Simulation summary

| crystal | space group | case | functional | remark | result |
|---|---|---|---|---|---|
| CoRu5NbTa | P4/mmm, #123 | Ni incorporated on the Co sublattice, substitution level 1/4 | r²SCAN | - | near-Fermi-level density of states (DOS, window half-width ≈ 0.4 eV) 1.038 states/eV per atom |
| AlInSc2C | P4/mmm, #123 | Ga incorporated on the In sublattice, substitution level 1/6 | r²SCAN | - | near-Fermi-level density of states (DOS, window half-width ≈ 0.4 eV) 0.232 states/eV per atom |
| Na | Im-3m, #229 | substitutional Cd, substitution level 1/32 | GGA-PBEsol | - | near-Fermi-level density of states (DOS, window half-width ≈ 0.4 eV) 0.482 states/eV per atom |
| Nb4Ta3N7 | I4/mmm, #139 | B incorporated on the N sublattice (site 4 of 4), 14.3% B substitution | HSE | - | near-Fermi-level density of states (DOS, window half-width ≈ 0.4 eV) 0.321 states/eV per atom |
| CaNi4B | P6/mmm | - | HISS | - | near-Fermi-level density of states (DOS, window half-width ≈ 0.4 eV) 0.347 states/eV per atom |
| CuCo3LaC | P6/mmm, #191 | N incorporated on the C sublattice, substitution level 1/6 | BEEF-vdW | - | near-Fermi-level density of states (DOS, window half-width ≈ 0.4 eV) 0.814 states/eV per atom |
| Al16Ni7Ti6 | Fm-3m, #225 | Sn incorporated on the Al sublattice (12-fold site), substitution level 1/16 | GGA-PBEsol | - | near-Fermi-level density of states (DOS, window half-width ≈ 0.4 eV) 0.442 states/eV per atom |
| YRhAl5 | P4/mmm | Cd substituting for Al (12-fold site), 2.5% Cd | r²SCAN | doubtful: the k-mesh, or the interpolation on it, may be too coarse | near-Fermi-level density of states (DOS, window half-width ≈ 0.4 eV) 0.242 states/eV per atom |
| rock-salt LaTe | Fm-3m | - | TM | - | near-Fermi-level density of states (DOS, window half-width ≈ 0.4 eV) 0.620 states/eV per atom |
| HfTa2Nb2C5 | C2/m | neutral Hf-on-Ta antisite, 30-atom cell | GGA-PBEsol | - | near-Fermi-level density of states (DOS, window half-width ≈ 0.4 eV) 0.306 states/eV per atom |
| Fe2Pt3Al | Cmmm | - | HISS | - | near-Fermi-level density of states (DOS, window half-width ≈ 0.4 eV) 0.226 states/eV per atom; spin polarization P close to the Fermi level -21.16 %; maximum local spin moment 3.448 Bohr magnetons |
| Nb15Ta | Cmmm, #65 | neutral Nb vacancy (site 5 of 7), 32-atom supercell | HSE | - | near-Fermi-level density of states (DOS, window half-width ≈ 0.4 eV) 1.167 states/eV per atom |
| Mg2Cu3Zn | P63/mmc | Li substituting for Zn, 1 in 6 | r²SCAN | - | near-Fermi-level density of states (DOS, window half-width ≈ 0.4 eV) 0.333 states/eV per atom |
| AuCu3La2As4 | C222, #21 | Mn incorporated on the Cu sublattice (4-fold site), substitution level 1/9 | r2SCAN+rVV10 | - | near-Fermi-level density of states (DOS, window half-width ≈ 0.4 eV) 0.278 states/eV per atom; spin polarization P close to the Fermi level -21.59 %; total spin moment per cell 4.427 Bohr magnetons; maximum local spin moment 4.087 Bohr magnetons |
| Ni4Pt4Fe5 | P-1, #2 | Mo incorporated on the Fe sublattice (next to 4 Fe, 3 Ni and 5 Pt), substitution level 1/10 | GGA-PBEsol | doubtful | near-Fermi-level density of states (DOS, window half-width ≈ 0.4 eV) 1.099 states/eV per atom; spin polarization P close to the Fermi level -36.84 %; total spin moment per cell 29.5 Bohr magnetons; maximum local spin moment 2.818 Bohr magnetons |
| Zr2Co2Al | P4/mbm | neutral Al-on-Zr antisite, 30-atom cell | r²SCAN | - | near-Fermi-level density of states (DOS, window half-width ≈ 0.4 eV) 0.921 states/eV per atom |